Relaxed structures from a DFT study of Si substituting for Ru at the coincidence interface of RuAl(110) with O-terminated α-quartz SiO2(0001)

They can include metastable forms and reference structures, such as a clean host or a free molecule. Learned potentials proposed many of the starting structures, and made any amorphous part.

A slab (Al66O72Ru65Si31, net moment 0.3 μB), relaxed in r2SCAN with the first 38 atoms held:
234
Lattice="0 8.4365 0 -14.9137 0 0 0 0 36.77" pbc="T T F"
Si -7.204 1.386 15.148
Si -12.244 1.448 15.185
Si -4.684 5.603 15.159
Si -9.737 5.685 15.162
Si -14.626 5.866 15.25
Si -2.287 1.564 15.309
O -5.94 1.934 15.997
O -3.353 5.96 16.013
O -13.342 0.714 16.137
O -10.944 1.733 16.104
O -10.786 4.905 16.141
O -5.75 5.009 16.231
O -13.321 6.007 16.181
O -8.534 6.11 16.173
O -8.107 0.61 16.287
O -1.005 1.626 16.315
O -3.445 1.168 16.419
O -0.766 5.387 16.441
Al -2.356 5.418 17.439
Al -5.171 1.172 17.478
Al -14.395 1.254 17.497
Ru -10.044 3.383 17.598
Ru -6.549 3.363 17.613
Al -11.093 0.989 17.743
Al -8.234 5.227 17.739
Al -11.251 5.661 17.727
Ru -9.485 7.542 17.656
Ru -12.856 7.611 17.681
Ru -3.693 7.573 17.708
Al -8.305 1.555 17.815
Ru -0.801 3.388 17.809
Al -14.129 5.356 17.78
Ru -6.838 7.683 17.772
Al -2.236 1.227 17.909
Ru -3.743 3.349 17.896
Al -5.337 5.646 17.859
Ru -0.823 7.485 17.901
Ru -12.723 3.238 17.984
O -13.853 2.836 6.517
O -3.941 2.789 6.52
O -1.364 6.989 6.505
O -8.907 2.72 6.585
O -11.408 6.954 6.597
O -6.419 6.984 6.591
O -14.808 1.98 7.498
O -4.862 2.012 7.595
O -12.311 6.101 7.625
O -2.32 6.215 7.551
O -9.784 1.903 7.668
O -7.32 6.192 7.672
Si -13.895 3.187 8.095
Si -8.884 3.175 8.137
Si -3.903 3.238 8.073
Si -6.386 7.438 8.143
Si -1.371 7.435 8.058
Si -11.424 7.353 8.165
O -2.026 0.363 8.552
O -9.602 4.501 8.649
O -4.53 4.607 8.584
O -12.161 0.228 8.694
O -7.048 0.354 8.653
O -14.598 4.503 8.656
O -2.67 2.874 9.044
O -12.681 2.798 9.082
O -7.619 2.884 9.1
O -10.178 7.027 9.14
O -5.138 7.107 9.112
O -0.157 7.073 9.057
Si -2.125 1.497 9.687
Si -14.579 5.691 9.74
Si -4.607 5.716 9.747
Si -12.165 1.427 9.769
Si -7.102 1.505 9.776
Si -9.631 5.643 9.784
O -10.678 1.659 10.346
O -13.098 5.895 10.348
O -5.65 1.749 10.449
O -0.684 1.806 10.355
O -8.162 5.87 10.413
O -3.163 5.987 10.425
O -3.144 0.979 10.834
O -8.155 1.053 10.918
O -5.641 5.191 10.876
O -13.167 1.052 10.992
O -10.642 5.183 10.966
O -0.663 5.326 10.962
Si -4.581 1.187 11.532
Si -9.639 1.252 11.516
Si -7.1 5.386 11.538
Si -14.644 1.339 11.578
Si -12.115 5.461 11.561
Si -2.138 5.507 11.582
O -5.074 8.215 12.143
O -0.334 0.001 12.245
O -7.546 3.987 12.211
O -2.606 4.08 12.176
O -10.071 8.3 12.213
O -12.644 4.135 12.307
O -9.653 2.457 12.591
O -12.093 6.669 12.631
O -4.421 2.253 12.741
O -14.618 2.488 12.717
O -7.03 6.534 12.672
O -2.111 6.602 12.781
Si -8.616 3.459 13.312
Si -3.534 3.455 13.337
Si -6.039 7.633 13.307
Si -11.106 7.739 13.32
Si -13.642 3.555 13.438
Si -1.216 7.783 13.425
O -6.903 0.408 13.913
O -11.974 0.524 13.894
O -4.506 4.581 13.928
O -9.375 4.741 13.912
O -14.522 4.74 14.098
O -2.161 0.431 14.164
O -7.919 2.687 14.528
O -5.181 6.995 14.503
O -10.321 7.053 14.541
O -12.828 2.853 14.633
O -2.597 2.951 14.567
O -0.221 7.22 14.566
Ru -12.734 1.353 19.647
Ru -6.718 1.247 19.7
Ru -3.723 5.442 19.716
Ru -9.724 5.491 19.736
Ru -0.831 5.543 19.746
Ru -0.733 1.233 19.798
Ru -9.74 1.26 19.775
Ru -3.822 1.292 19.785
Al -8.243 3.376 19.758
Al -5.325 3.402 19.849
Ru -12.701 5.442 19.759
Ru -6.782 5.499 19.777
Al -11.22 7.583 19.75
Al -5.236 7.583 19.801
Al -14.321 3.423 19.928
Al -11.104 3.403 19.909
Al -2.229 3.351 19.897
Al -14.139 7.593 19.854
Al -8.261 7.599 19.858
Al -2.345 7.638 19.882
Al -8.213 1.247 21.874
Al -14.187 1.266 21.92
Al -11.242 1.278 21.889
Al -5.288 1.276 21.914
Al -2.28 1.259 21.906
Ru -12.715 3.381 21.916
Ru -9.694 3.365 21.934
Ru -6.778 3.383 21.895
Ru -3.775 3.369 21.923
Al -14.219 5.491 21.899
Al -11.207 5.478 21.897
Al -8.256 5.505 21.901
Al -5.244 5.476 21.876
Al -2.288 5.492 21.925
Ru -12.694 7.592 21.892
Ru -9.752 7.602 21.906
Ru -6.735 7.588 21.916
Ru -3.79 7.596 21.923
Ru -0.779 7.594 21.917
Ru -0.798 3.375 21.975
Ru -12.719 1.253 24.026
Ru -9.726 1.285 24.01
Ru -6.755 1.265 24.025
Ru -3.774 1.268 24.019
Ru -0.785 1.258 24.034
Al -14.174 3.373 24.036
Al -11.247 3.374 24.008
Al -8.205 3.378 24.036
Al -5.292 3.372 24.006
Al -2.292 3.376 24.049
Ru -12.723 5.494 24.019
Ru -9.73 5.463 24.024
Ru -6.742 5.485 24.013
Ru -3.783 5.484 24.023
Ru -0.782 5.492 24.034
Al -14.211 7.592 24.023
Al -11.223 7.592 24.014
Al -8.25 7.591 24.005
Al -5.253 7.596 24.044
Al -2.281 7.592 24.021
Al -8.235 1.242 26.095
Al -14.199 1.284 26.137
Al -11.231 1.265 26.054
Al -5.261 1.258 26.137
Al -2.28 1.264 26.116
Ru -3.836 3.376 26.103
Ru -0.747 3.377 26.13
Al -14.195 5.467 26.137
Al -11.24 5.486 26.055
Al -8.226 5.509 26.091
Al -5.265 5.493 26.139
Al -2.28 5.487 26.117
Ru -6.744 7.595 26.134
Ru -3.734 7.593 26.148
Ru -12.628 3.374 26.221
Ru -9.703 3.377 26.197
Ru -6.82 3.375 26.223
Ru -12.767 7.596 26.199
Ru -9.768 7.592 26.155
Ru -0.753 7.593 26.202
Al -2.322 3.375 27.997
Si -11.327 7.592 28.088
Ru -12.644 1.236 28.221
Ru -9.774 1.18 28.17
Al -14.213 3.374 28.219
Al -5.25 3.375 28.212
Ru -12.646 5.514 28.221
Ru -9.774 5.57 28.168
Al -8.167 7.594 28.178
Al -5.256 7.594 28.161
Ru -6.787 1.299 28.286
Ru -3.746 1.26 28.338
Ru -0.82 1.292 28.301
Ru -6.787 5.452 28.288
Ru -3.745 5.489 28.338
Ru -0.818 5.458 28.304
Al -2.241 7.593 28.266
Ru -11.02 3.377 28.406
Ru -8.446 3.374 28.378
Ru -14.227 7.593 28.429
Al -5.291 1.228 30.147
Al -5.29 5.521 30.147
Ru -10.007 7.594 30.125
Al -8.314 0.955 30.195
Al -14.148 1.191 30.176
Al -2.255 1.981 30.24
Al -2.256 4.769 30.24
Al -14.146 5.561 30.179
Al -8.315 5.798 30.194
Al -11.159 1.484 30.312
Ru -12.802 3.376 30.287
Al -11.162 5.271 30.311

A slab (Al66O72Ru65Si31, net moment 3.6 μB), relaxed in r2SCAN with the first 38 atoms held:
234
Lattice="0 8.4365 0 -14.9137 0 0 0 0 36.77" pbc="T T F"
Si -7.204 1.386 15.148
Si -12.244 1.448 15.185
Si -4.684 5.603 15.159
Si -9.737 5.685 15.162
Si -14.626 5.866 15.25
Si -2.287 1.564 15.309
O -5.94 1.934 15.997
O -3.353 5.96 16.013
O -13.342 0.714 16.137
O -10.944 1.733 16.104
O -10.786 4.905 16.141
O -5.75 5.009 16.231
O -13.321 6.007 16.181
O -8.534 6.11 16.173
O -8.107 0.61 16.287
O -1.005 1.626 16.315
O -3.445 1.168 16.419
O -0.766 5.387 16.441
Al -2.356 5.418 17.439
Al -5.171 1.172 17.478
Al -14.395 1.254 17.497
Ru -10.044 3.383 17.598
Ru -6.549 3.363 17.613
Al -11.093 0.989 17.743
Al -8.234 5.227 17.739
Al -11.251 5.661 17.727
Ru -9.485 7.542 17.656
Ru -12.856 7.611 17.681
Ru -3.693 7.573 17.708
Al -8.305 1.555 17.815
Ru -0.801 3.388 17.809
Al -14.129 5.356 17.78
Ru -6.838 7.683 17.772
Al -2.236 1.227 17.909
Ru -3.743 3.349 17.896
Al -5.337 5.646 17.859
Ru -0.823 7.485 17.901
Ru -12.723 3.238 17.984
O -13.851 2.837 6.517
O -3.941 2.789 6.521
O -1.363 6.99 6.505
O -8.907 2.72 6.586
O -11.408 6.955 6.597
O -6.42 6.984 6.592
O -14.808 1.982 7.497
O -4.862 2.013 7.596
O -12.311 6.102 7.625
O -2.32 6.217 7.551
O -9.785 1.904 7.668
O -7.321 6.193 7.673
Si -13.894 3.188 8.094
Si -8.885 3.176 8.137
Si -3.903 3.239 8.073
Si -6.387 7.439 8.143
Si -1.371 7.437 8.058
Si -11.424 7.354 8.165
O -2.026 0.365 8.551
O -9.603 4.502 8.649
O -4.529 4.609 8.582
O -12.161 0.229 8.694
O -7.049 0.355 8.652
O -14.597 4.505 8.654
O -2.67 2.876 9.045
O -12.681 2.799 9.083
O -7.62 2.884 9.1
O -10.179 7.028 9.14
O -5.139 7.108 9.112
O -0.158 7.074 9.058
Si -2.125 1.498 9.687
Si -14.579 5.692 9.74
Si -4.608 5.716 9.746
Si -12.165 1.428 9.769
Si -7.103 1.506 9.776
Si -9.632 5.644 9.784
O -10.678 1.66 10.346
O -13.098 5.896 10.349
O -5.651 1.749 10.45
O -0.685 1.806 10.356
O -8.163 5.87 10.413
O -3.164 5.988 10.425
O -3.144 0.979 10.833
O -8.156 1.052 10.917
O -5.642 5.19 10.875
O -13.167 1.052 10.992
O -10.643 5.184 10.966
O -0.664 5.325 10.96
Si -4.582 1.187 11.531
Si -9.639 1.252 11.516
Si -7.1 5.386 11.537
Si -14.644 1.339 11.578
Si -12.116 5.462 11.561
Si -2.138 5.507 11.582
O -5.074 8.215 12.143
O -0.335 0.001 12.245
O -7.547 3.987 12.211
O -2.607 4.08 12.176
O -10.072 8.299 12.212
O -12.645 4.135 12.306
O -9.654 2.456 12.592
O -12.094 6.668 12.632
O -4.421 2.253 12.74
O -14.619 2.487 12.718
O -7.029 6.534 12.672
O -2.111 6.602 12.781
Si -8.616 3.459 13.312
Si -3.534 3.455 13.337
Si -6.039 7.633 13.307
Si -11.106 7.738 13.32
Si -13.642 3.555 13.438
Si -1.216 7.783 13.425
O -6.903 0.407 13.913
O -11.974 0.524 13.895
O -4.506 4.581 13.928
O -9.375 4.741 13.912
O -14.522 4.74 14.098
O -2.161 0.431 14.164
O -7.919 2.688 14.528
O -5.181 6.995 14.503
O -10.321 7.053 14.541
O -12.827 2.853 14.633
O -2.597 2.951 14.567
O -0.221 7.22 14.565
Ru -12.731 1.353 19.648
Ru -6.721 1.249 19.702
Ru -3.725 5.444 19.715
Ru -9.724 5.491 19.74
Ru -0.831 5.542 19.741
Ru -0.731 1.235 19.794
Ru -9.741 1.26 19.778
Ru -3.824 1.292 19.784
Al -8.244 3.376 19.763
Al -5.327 3.402 19.848
Ru -12.698 5.442 19.759
Ru -6.783 5.498 19.778
Al -11.22 7.583 19.752
Al -5.242 7.585 19.801
Al -14.318 3.424 19.927
Al -11.103 3.402 19.91
Al -2.231 3.352 19.892
Al -14.135 7.593 19.855
Al -8.262 7.599 19.858
Al -2.346 7.639 19.88
Al -14.18 1.265 21.915
Al -11.239 1.277 21.894
Al -8.219 1.252 21.881
Al -5.292 1.275 21.912
Al -2.281 1.258 21.894
Ru -12.71 3.381 21.92
Ru -9.698 3.366 21.942
Ru -6.776 3.384 21.9
Ru -3.779 3.369 21.92
Al -14.213 5.493 21.893
Al -11.204 5.479 21.901
Al -8.263 5.502 21.909
Al -5.247 5.478 21.873
Al -2.29 5.492 21.913
Ru -12.689 7.592 21.895
Ru -9.747 7.603 21.913
Ru -6.746 7.588 21.922
Ru -3.794 7.596 21.918
Ru -0.779 7.594 21.912
Ru -0.797 3.374 21.966
Ru -12.711 1.259 24.027
Ru -9.735 1.277 24.03
Ru -6.758 1.268 24.022
Ru -3.769 1.266 24.011
Ru -0.785 1.271 24.01
Al -14.166 3.373 24.034
Al -11.24 3.375 24.024
Al -8.217 3.378 24.042
Al -5.283 3.372 24.014
Al -2.294 3.376 24.038
Ru -12.717 5.489 24.02
Ru -9.738 5.472 24.043
Ru -6.743 5.483 24.009
Ru -3.779 5.487 24.014
Ru -0.782 5.48 24.01
Al -14.211 7.593 24.006
Al -11.22 7.593 24.032
Al -8.26 7.591 24.033
Al -5.264 7.598 24.036
Al -2.275 7.591 24.005
Al -8.229 1.236 26.09
Al -14.207 1.281 26.103
Al -11.259 1.263 26.107
Al -5.258 1.266 26.118
Al -2.266 1.261 26.117
Ru -3.8 3.375 26.108
Ru -0.747 3.376 26.107
Al -14.203 5.469 26.102
Al -11.267 5.489 26.107
Al -8.218 5.515 26.085
Al -5.263 5.484 26.122
Al -2.267 5.49 26.116
Ru -6.748 7.594 26.145
Ru -3.748 7.593 26.117
Ru -0.777 7.593 26.141
Ru -12.631 3.375 26.248
Ru -9.686 3.377 26.197
Ru -6.813 3.375 26.208
Ru -12.75 7.595 26.16
Ru -9.813 7.592 26.25
Al -2.238 3.374 28.011
Ru -9.739 1.206 28.15
Ru -9.737 5.544 28.145
Si -14.222 7.592 28.084
Al -14.234 3.372 28.174
Al -5.257 3.375 28.175
Al -8.136 7.594 28.228
Al -5.217 7.593 28.153
Al -2.317 7.592 28.225
Ru -12.757 1.211 28.271
Ru -0.763 1.181 28.338
Ru -6.748 1.285 28.261
Ru -3.73 1.282 28.304
Ru -12.761 5.536 28.273
Ru -6.749 5.466 28.265
Ru -3.731 5.466 28.302
Ru -0.762 5.566 28.336
Ru -11 3.377 28.422
Ru -8.396 3.374 28.427
Ru -11.388 7.591 28.468
Al -5.251 1.267 30.134
Al -5.248 5.475 30.135
Al -8.309 1.414 30.179
Al -2.272 1.903 30.218
Al -2.273 4.849 30.215
Al -8.312 5.331 30.178
Ru -9.593 7.591 30.248
Al -11.179 1.218 30.271
Al -14.327 1.753 30.296
Ru -12.562 3.374 30.324
Al -14.331 4.991 30.297
Al -11.176 5.528 30.271

A slab (Al66O72Ru65Si31, net moment 1.2 μB), relaxed in r2SCAN with the first 38 atoms held:
234
Lattice="0 8.4365 0 -14.9137 0 0 0 0 36.77" pbc="T T F"
Si -7.204 1.386 15.148
Si -12.244 1.448 15.185
Si -4.684 5.603 15.159
Si -9.737 5.685 15.162
Si -14.626 5.866 15.25
Si -2.287 1.564 15.309
O -5.94 1.934 15.997
O -3.353 5.96 16.013
O -13.342 0.714 16.137
O -10.944 1.733 16.104
O -10.786 4.905 16.141
O -5.75 5.009 16.231
O -13.321 6.007 16.181
O -8.534 6.11 16.173
O -8.107 0.61 16.287
O -1.005 1.626 16.315
O -3.445 1.168 16.419
O -0.766 5.387 16.441
Al -2.356 5.418 17.439
Al -5.171 1.172 17.478
Al -14.395 1.254 17.497
Ru -10.044 3.383 17.598
Ru -6.549 3.363 17.613
Al -11.093 0.989 17.743
Al -8.234 5.227 17.739
Al -11.251 5.661 17.727
Ru -9.485 7.542 17.656
Ru -12.856 7.611 17.681
Ru -3.693 7.573 17.708
Al -8.305 1.555 17.815
Ru -0.801 3.388 17.809
Al -14.129 5.356 17.78
Ru -6.838 7.683 17.772
Al -2.236 1.227 17.909
Ru -3.743 3.349 17.896
Al -5.337 5.646 17.859
Ru -0.823 7.485 17.901
Ru -12.723 3.238 17.984
O -13.852 2.837 6.517
O -3.94 2.79 6.521
O -1.363 6.989 6.505
O -8.907 2.72 6.586
O -11.407 6.956 6.597
O -6.419 6.984 6.592
O -14.808 1.983 7.497
O -4.862 2.014 7.595
O -12.311 6.102 7.625
O -2.321 6.217 7.551
O -9.785 1.904 7.669
O -7.322 6.194 7.673
Si -13.894 3.189 8.094
Si -8.885 3.176 8.137
Si -3.904 3.239 8.073
Si -6.386 7.439 8.143
Si -1.371 7.437 8.057
Si -11.425 7.354 8.165
O -2.025 0.366 8.55
O -9.603 4.503 8.648
O -4.53 4.609 8.582
O -12.162 0.229 8.694
O -7.047 0.357 8.651
O -14.597 4.506 8.655
O -2.671 2.876 9.045
O -12.681 2.799 9.082
O -7.62 2.885 9.101
O -10.179 7.028 9.141
O -5.139 7.108 9.112
O -0.158 7.074 9.058
Si -2.125 1.498 9.686
Si -14.579 5.692 9.74
Si -4.608 5.717 9.746
Si -12.166 1.428 9.769
Si -7.103 1.506 9.776
Si -9.632 5.644 9.784
O -10.678 1.66 10.346
O -13.098 5.897 10.349
O -0.686 1.807 10.356
O -8.163 5.87 10.413
O -3.164 5.987 10.425
O -5.651 1.749 10.45
O -3.145 0.978 10.832
O -8.156 1.051 10.917
O -5.642 5.191 10.875
O -13.168 1.053 10.992
O -10.643 5.183 10.966
O -0.664 5.326 10.961
Si -4.582 1.187 11.531
Si -9.639 1.252 11.516
Si -7.1 5.387 11.538
Si -14.644 1.339 11.579
Si -12.116 5.461 11.561
Si -2.138 5.508 11.582
O -5.074 8.215 12.143
O -0.335 0.001 12.245
O -7.547 3.987 12.211
O -2.606 4.08 12.176
O -10.072 8.299 12.213
O -12.646 4.135 12.306
O -9.653 2.457 12.591
O -12.094 6.667 12.632
O -4.42 2.253 12.74
O -14.619 2.487 12.719
O -7.03 6.534 12.672
O -2.111 6.602 12.781
Si -8.616 3.459 13.312
Si -3.534 3.455 13.337
Si -6.039 7.633 13.307
Si -11.106 7.738 13.321
Si -13.642 3.555 13.438
Si -1.216 7.783 13.425
O -6.903 0.408 13.913
O -11.974 0.524 13.895
O -4.506 4.581 13.928
O -9.375 4.741 13.912
O -14.522 4.74 14.098
O -2.161 0.431 14.164
O -7.92 2.687 14.529
O -5.181 6.995 14.503
O -10.321 7.054 14.541
O -12.827 2.853 14.633
O -2.597 2.951 14.567
O -0.221 7.22 14.566
Ru -12.732 1.353 19.65
Ru -6.718 1.245 19.7
Ru -3.724 5.441 19.715
Ru -9.726 5.493 19.737
Ru -0.829 5.544 19.745
Ru -0.731 1.232 19.797
Ru -9.742 1.258 19.776
Ru -3.825 1.292 19.783
Al -8.246 3.376 19.758
Al -5.329 3.402 19.847
Ru -12.699 5.443 19.762
Ru -6.783 5.5 19.776
Al -11.224 7.583 19.751
Al -5.237 7.582 19.802
Al -14.317 3.423 19.929
Al -11.106 3.403 19.911
Al -2.225 3.351 19.893
Al -14.139 7.593 19.857
Al -8.26 7.599 19.857
Al -2.346 7.638 19.881
Al -8.216 1.248 21.875
Al -14.179 1.265 21.923
Al -11.243 1.279 21.892
Al -5.293 1.275 21.91
Al -2.283 1.258 21.896
Ru -12.712 3.38 21.927
Ru -9.698 3.364 21.94
Ru -6.783 3.382 21.894
Ru -3.775 3.368 21.911
Al -14.211 5.491 21.901
Al -11.208 5.475 21.901
Al -8.259 5.502 21.902
Al -5.248 5.474 21.872
Al -2.29 5.49 21.916
Ru -12.691 7.591 21.897
Ru -9.751 7.602 21.904
Ru -6.741 7.586 21.919
Ru -3.791 7.595 21.926
Ru -0.78 7.593 21.917
Ru -0.793 3.373 21.972
Ru -12.708 1.245 24.042
Ru -9.732 1.266 24.012
Ru -6.76 1.255 24.02
Ru -3.776 1.261 24.011
Ru -0.788 1.26 24.015
Al -14.166 3.372 24.038
Al -11.239 3.374 24.027
Al -8.218 3.377 24.028
Al -5.286 3.371 23.982
Al -2.292 3.374 24.028
Ru -12.713 5.5 24.035
Ru -9.735 5.482 24.026
Ru -6.745 5.494 24.007
Ru -3.785 5.488 24.014
Ru -0.785 5.488 24.015
Al -14.217 7.591 24.024
Al -11.214 7.591 24.026
Al -8.263 7.59 24.033
Al -2.274 7.59 24.03
Al -5.265 7.596 24.051
Al -8.26 1.239 26.087
Al -14.232 1.284 26.102
Al -11.192 1.267 26.108
Al -5.261 1.252 26.135
Al -2.277 1.251 26.104
Ru -9.713 3.375 26.142
Ru -6.761 3.372 26.138
Ru -3.811 3.374 26.073
Ru -0.761 3.375 26.111
Al -14.227 5.463 26.101
Al -11.202 5.479 26.107
Al -8.25 5.507 26.082
Al -5.265 5.495 26.137
Al -2.278 5.496 26.105
Ru -3.748 7.592 26.144
Ru -12.774 7.593 26.206
Ru -9.826 7.589 26.246
Ru -6.766 7.592 26.154
Ru -0.738 7.591 26.21
Ru -12.644 3.372 26.262
Al -2.317 3.373 27.983
Si -8.265 3.373 28.057
Ru -12.716 1.319 28.16
Al -5.189 3.373 28.162
Ru -12.718 5.427 28.161
Al -8.234 7.593 28.18
Al -5.276 7.592 28.164
Ru -9.697 1.318 28.269
Ru -3.751 1.253 28.328
Ru -0.82 1.254 28.281
Ru -6.809 1.36 28.289
Al -14.335 3.372 28.252
Ru -9.695 5.43 28.267
Ru -6.81 5.387 28.289
Ru -3.752 5.494 28.326
Ru -0.82 5.491 28.284
Al -2.253 7.591 28.261
Ru -14.085 7.592 28.437
Ru -11.456 7.589 28.428
Ru -11.066 3.376 28.456
Al -5.288 1.263 30.136
Al -5.289 5.484 30.135
Al -14.17 1.195 30.168
Al -2.242 1.972 30.218
Al -2.246 4.774 30.218
Al -14.169 5.552 30.17
Al -8.114 0.79 30.301
Al -11.263 1.304 30.283
Ru -12.821 3.373 30.264
Al -11.263 5.442 30.284
Al -8.114 5.957 30.301
Ru -9.866 7.592 30.306
